Au on Si's site next to interstitial vanadium (V, which isn't a vacancy) in diamond cubic Si [Fd-3m] (charge -1, spin 3/2, about C3v symmetry, nucleus: V with 9 Si at 2.49 to 2.72 Å and 1 Au at 2.61 Å, part of the defect and with the most spin) was studied in PBEsol on HSE06 geometries (remark: sensitive to the k-mesh), where its net spin on the atom (in its Voronoi cell) equals 1.556 electrons.
Within PBEsol on HSE06 geometries, Mg on Al's site next to Sc on Al's site in wurtzite AlN [P63mc] (charge 0, spin 1/2, about Cs symmetry, nucleus: Sc with 4 N at 2.04 to 2.05 Å, part of the defect, 4.98 Å from the atom with the most spin) is found to have a net spin on the atom (in its Voronoi cell) of 0.011 electrons.
Sc at the Hf position paired with Mg at the Hf position in monoclinic hafnia [P2_1/c] (charge 0, spin 1/2, about C1 symmetry, nucleus: Hf with 7 O at 2.03 to 2.30 Å, 2.3 Å from the atom with the most spin) was studied in PBEsol on HSE06 geometries, where its net spin on the atom (in its Voronoi cell) equals 0.000 electrons.
Si at the In position paired with a P antisite on the In site in indium phosphide (charge +2, spin 1/2, about Cs symmetry, nucleus: P with 1 Si at 2.28 Å and 2 In at 2.62 Å, with the most spin) was studied in PBEsol on HSE06 geometries, where its net spin on the atom (in its Voronoi cell) equals 0.302 electrons.
Within r²SCAN on HSE06 geometries, a vacant O site paired with Al at the Zr position in HZO [Pc] (polar orthorhombic phase, Hf and Zr in alternate (001) planes, charge 0, spin 1/2, on the O site with 2 Hf and 2 Zr at a mean 2.19 Å, about C1 symmetry, nucleus: Zr with 6 O at 2.04 to 2.24 Å, with the most spin) is found to have a net spin on the atom (in its Voronoi cell) of 0.346 electrons.
Within DD-PBE0 on HSE06 geometries, the vacancy paired with a P substitutional in germanium (at the measured lattice, charge -2, spin 1/2, about Cs symmetry, nucleus: Ge with 4 Ge at 2.45 to 2.46 Å, 4.32 Å from the atom with the most spin, mean of 2 alike) (remark: probably depends on the cell's size; sensitive to the k-mesh) is found to have a net spin on the atom (in its Voronoi cell) of 0.016 electrons.
Within PBEsol on HSE06 geometries, Os on Si's site in β-Si3N4 [P63/m] (charge -1, spin 1/2, about Cs symmetry, nucleus: Si with 4 N at 1.67 to 1.73 Å, 3.15 Å from the atom with the most spin) is found to have a net spin on the atom (in its Voronoi cell) of 0.008 electrons.
Within DD-PBE0 on HSE06 geometries, Mn at the Ti position in rutile titanium dioxide (charge -2, spin 5/2, about D2h symmetry, nucleus: Mn with 6 O at 2.07 to 2.11 Å, part of the defect and with the most spin) is found to have a net spin on the atom (in its Voronoi cell) of 4.416 electrons.
Within HSE06, a vacant P site paired with Mg at the Ga position in gallium phosphide (charge -3, spin 1/2, about Cs symmetry, nucleus: P with 3 Ga at 2.33 to 2.34 Å and 1 Mg at 2.59 Å, 4.28 Å from the atom with the most spin, mean of 2 alike) is found to have a net spin on the atom (in its Voronoi cell) of 0.008 electrons, a net s spin on the atom (in its PAW sphere) of 0.001 electrons and a net p spin on the atom (in its PAW sphere) of 0.004 electrons.
Mn at the Si position in zinc blende SiGe (an ordered alloy, charge 0, spin 3/2, about C3v symmetry, nucleus: Si with 4 Ge at 2.38 to 2.40 Å, 3.92 Å from the atom with the most spin, mean of 3 alike) was studied in PBEsol on HSE06 geometries (remark: may be spin-contaminated; sensitive to the k-mesh), where its net spin on the atom (in its Voronoi cell) equals 0.006 electrons.
Mg at the B position in hexagonal boron nitride (at the measured lattice, charge 0, spin 1/2, about C1 symmetry, nucleus: N with 3 B at 1.44 to 1.45 Å, 2.4 Å from the atom with the most spin, mean of 2 alike) was studied in r²SCAN on HSE06 geometries, where its net spin on the atom (in its Voronoi cell) equals 0.041 electrons.
Within r²SCAN on HSE06 geometries, a vacant Ga site paired with an As antisite on the Ga site in gallium arsenide (charge 0, spin 1/2, about C1 symmetry, nucleus: Ga with 4 As at 2.43 to 2.52 Å, 2.43 Å from the atom with the most spin) (remark: probably depends on the cell's size) is found to have a net spin on the atom (in its Voronoi cell) of 0.014 electrons.
Ru on Si's site in 4H-SiC [P63mc] (4H polytype, charge +1, spin 1/2, on the hexagonal site of Si, about C1 symmetry, nucleus: Si with 4 C at 1.87 to 1.91 Å, 3.11 Å from the atom with the most spin) was studied in PBEsol on HSE06 geometries (remark: sensitive to the k-mesh), where its net spin on the atom (in its Voronoi cell) equals 0.014 electrons.
Within DD-PBE0 on HSE06 geometries, Ru on Zr's site in monoclinic ZrO2 [P21/c] (charge +1, spin 3/2, about C1 symmetry, nucleus: Zr with 7 O at 2.04 to 2.25 Å, 3.2 Å from the atom with the most spin) is found to have a net spin on the atom (in its Voronoi cell) of 0.002 electrons.
A H interstitial defect paired with Ga at the Sn position in rutile tin dioxide [P4_2/mnm] (charge +1, spin 1/2, about C1 symmetry, nucleus: Sn with 6 O at 2.02 to 2.18 Å, 2.18 Å from the atom with the most spin) was studied in HSE06, where its net spin on the atom (in its Voronoi cell) equals -0.006 electrons, its net s spin on the atom (in its PAW sphere) equals -0.003 electrons, its net p spin on the atom (in its PAW sphere) equals -0.006 electrons, its net d spin on the atom (in its PAW sphere) equals -0.003 electrons and its net f spin on the atom (in its PAW sphere) equals 0.001 electrons.
Within PBEsol on HSE06 geometries, a vacant Y site paired with Hf at the Y position in cubic yttria (charge -1, spin 1/2, on the Y site with 6 O at a mean 2.28 Å and the Y site with 6 O at a mean 2.28 Å, about C1 symmetry, nucleus: Hf with 6 O at 1.98 to 2.27 Å, part of the defect, 5.67 Å from the atom with the most spin) (remark: this charge is never the stable one) is found to have a net spin on the atom (in its Voronoi cell) of 0.000 electrons.
Co on Ti's site in tetragonal SrTiO3 [I4/mcm] (charge -1, spin 2, about C1 symmetry, nucleus: Ti with 6 O at 1.87 to 2.04 Å, 3.88 Å from the atom with the most spin) was studied in HSE06 (remark: the ground state is unsure; some of the distortion may be the host's own), where its net spin on the atom (in its Voronoi cell) equals 0.012 electrons, its net s spin on the atom (in its PAW sphere) equals 0.002 electrons, its net p spin on the atom (in its PAW sphere) equals 0.003 electrons and its net d spin on the atom (in its PAW sphere) equals 0.012 electrons.
Within r²SCAN on HSE06 geometries, S at the O position paired with Mg at the Si position in alpha-quartz silica [P3_221] (charge -1, spin 1/2, about C1 symmetry, nucleus: Si with 3 O at 1.61 Å and 1 S at 2.08 Å, 2.08 Å from the atom with the most spin) is found to have a net spin on the atom (in its Voronoi cell) of 0.016 electrons.
Mn on Ga's site next to P on N's site in wurtzite GaN [P63mc] (charge +1, spin 3/2, about Cs symmetry, nucleus: P with 1 Mn at 2.21 Å and 3 Ga at 2.25 to 2.26 Å, part of the defect, 2.21 Å from the atom with the most spin) was studied in PBEsol on HSE06 geometries, where its net spin on the atom (in its Voronoi cell) equals -0.056 electrons.
La at the Zr position paired with La at the Zr position in tetragonal zirconium silicate [I4_1/amd] (charge +2, spin 2, about C2 symmetry, nucleus: La with 8 O at 2.30 to 2.73 Å, part of the defect, 4.85 Å from the atom with the most spin, mean of 2 alike) was studied in HSE06 (remark: the defect's images may have set the spin's place), where its net spin on the atom (in its Voronoi cell) equals 0.009 electrons, its net s spin on the atom (in its PAW sphere) equals 0.001 electrons, its net p spin on the atom (in its PAW sphere) equals 0.008 electrons, its net d spin on the atom (in its PAW sphere) equals -0.001 electrons and its net f spin on the atom (in its PAW sphere) equals 0.001 electrons.
Within HSE06, a vacant O site paired with La at the Hf position in zircon-type hafnium silicate (charge -2, spin 1/2, about Cs symmetry, nucleus: Hf with 8 O at 2.09 to 2.35 Å, 3.54 Å from the atom with the most spin) is found to have a net spin on the atom (in its Voronoi cell) of 0.001 electrons.
Within r²SCAN on HSE06 geometries, the vacancy paired with an O substitutional in cubic carbon [Fd-3m] (charge +1, spin 1/2, about Cs symmetry, nucleus: C with 4 C at 1.53 to 1.55 Å, 2.42 Å from the atom with the most spin, mean of 2 alike, the lower in isotropic coupling's size of 2 such) (remark: may be spin-contaminated) is found to have a net spin on the atom (in its Voronoi cell) of 0.037 electrons.